Simulation summary

rev-vdW-DF2 run on reaction HCl* → Cl* + H* on Si-terminated CoSi2(111) precovered with 8.1 Cl per nm², periodic surface cell of 1.12 square nanometres (remark: the barrier may be too high, as the path starts above the reactants' lowest state; the surface itself rearranges) finished: r(Cl···H) of the scissile bond in the transition structure = 1.55 Å, abs(ν_imag) at the TS, rigid slab = 845 cm⁻¹, net Bader charge of the adsorbate at the transition state = -0.25 e, ΔZPE‡ (forward) = -0.07 eV
rev-vdW-DF2 run on the reaction HCl* → Cl* + H* on Al/Ir-terminated IrAl(110) (remark: the saddle is mainly another motion than the bond's breaking) finished: r(Cl···H) of the scissile bond in the transition structure = 1.35 Å, abs(ν_imag) at the TS, rigid slab = 37 cm⁻¹, net Bader charge of the adsorbate at the transition state = -0.07 e, ΔZPE‡ (forward) = -0.01 eV